First-principles data

According to PBEsol, Ti2CSi (R-3m) (-0.8% biaxial strain in the (0001) plane) has a lattice parameter a of 3.002 Å, a lattice constant c of 19.42 Å, a calculated density of 4.464 g/cm3, a mean nearest-neighbor separation of 2.244 Å, a shortest Si–neighbor distance in the first coordination shell of 2.694 Å and a longest Si–neighbour distance in the first coordination sphere of 3.002 Å.

According to PBE+U, TmEuB12 (P4/mmm) has a lattice parameter a of 5.837 Å and a lattice constant c of 4.123 Å.

Measurements on Se (P3121) find a = 4.36, c = 4.95 Å (gray (hexagonal)). At the PBE level, trigonal selenium (P3_121, No. 152) (remark: doubtful) shows a lattice parameter a of 4.510 Å.

According to PBEsol, ordered Sc0.6In0.4N (I4/mmm, No. 139) has a lattice parameter a of 3.207 Å, a lattice constant c of 22.76 Å, a calculated density of 6.165 g/cm3 and a mean nearest-neighbor separation of 2.228 Å.